Computed values

PBEsol on HSE06 geometries run on sinoite (Si2N2O), P(Si)–C(N) complex, charge -1, spin 1/2, about C1 symmetry, nucleus: O with 1 Si at 1.63 Å and 1 P at 1.74 Å, 1.74 Å from the atom with the most spin (remark: this charge is never the stable one) finished: isotropic ¹⁷O hyperfine coupling a = -109 MHz, axial ¹⁷O hyperfine coupling b (A∥ = a + 2b) = -23.1 MHz, quadrupole coupling eQVzz/h of ¹⁷O = -4.99 MHz, net spin on the atom (in its Voronoi cell) = 0.158 electrons
HSE06 run on alpha-Al2O3, Si(Al)–Ge(Al) complex, charge +1, spin 1/2, about C1 symmetry, nucleus: O with 3 Al at 1.85 to 2.00 Å and 1 Ge at 1.87 Å, 1.87 Å from the atom with the most spin (remark: this charge is never the stable one) finished: isotropic ¹⁷O hyperfine coupling a = -98.0 MHz, axial ¹⁷O hyperfine coupling b (A∥ = a + 2b) = -14.7 MHz, net spin on the atom (in its Voronoi cell) = 0.084 electrons, net s spin on the atom (in its PAW sphere) = 0.011 electrons, net p spin on the atom (in its PAW sphere) = 0.067 electrons
PBEsol on HSE06 geometries run on ZrHfO4 [Pc, No. 7], Ta(Hf)–Ga(Hf) complex, polar orthorhombic phase, Hf and Zr in alternate (001) planes, charge +1, spin 1/2, about C1 symmetry, nucleus: O with 1 Hf at 2.03 Å, 1 Ga at 2.04 Å and 1 Zr at 2.16 Å, 2.53 Å from the atom with the most spin (remark: a lower, rearranged state exists) finished: isotropic ¹⁷O hyperfine coupling a = -13.6 MHz, axial ¹⁷O hyperfine coupling b (A∥ = a + 2b) = -26.2 MHz, quadrupole coupling eQVzz/h of ¹⁷O = -2.17 MHz, net spin on the atom (in its Voronoi cell) = 0.168 electrons
r2SCAN on HSE06 geometries run on rutile TiO2 [P42/mnm], W on Ti's site, charge 0, spin 1, about Cs symmetry, nucleus: O with 1 W at 1.94 Å and 2 Ti at 1.96 to 2.06 Å, 2.06 Å from the atom with the most spin (remark: in a test radical the isotropic part was over 25% off the all-electron value) finished: isotropic ¹⁷O hyperfine coupling a = 1.70 MHz, axial ¹⁷O hyperfine coupling b (A∥ = a + 2b) = -1.32 MHz